When a surface O atom (bonded to Si, and to Si of the adsorbate; 0.1 Å above the adsorbate-free surface's top heavy atom) beside the adsorbed product of the step O-SiMe2(NMe2)* → O-SiHMe2* + MeN=CH2 (earlier: SiMe2(NMe2)2 binds at O-H and loses NMe2 as HNMe2) on α-cristobalite SiO2(101) with 4.9 single silanols per nm² (coverage 0.61 per nm²) is calculated with HSE06 ΔSCF on r2SCAN+rVV10 geometries (remark: its lab check passed, but had no case like this; the product may have lower forms), the core-level O 1s binding energy (from the vacuum level of the adsorbate-free surface, calibrated to one measured line) is 537.54 eV and the core-level O 1s binding-energy shift (relative to the substrate's own line) is -0.41 eV.